{"formula": "amorphous InGaZnO4 quenched at 270 K/ps", "case": "In atom (with a share of the trapped electrons; neighbours O at 2.12, 2.14 and 2.18 Å; nearest metal In at 2.90 Å; 3.11 Å from the defect) at interstitial H (charge -1; as a hydroxyl; nearest metals Ga at 2.5 Å, Ga at 2.6 Å, Zn at 2.6 Å, In at 2.7 Å and Ga at 2.8 Å)", "xc": "r2SCAN", "remark": "a learned potential made the glass; it may ionize in a larger cell; metals trap two of the electrons, and in HSE06 such forms are almost never as stable as charge +1; includes a lasting rearrangement of the glass", "defect-induced increase in the s-electron population of the atom's sphere": 0.20}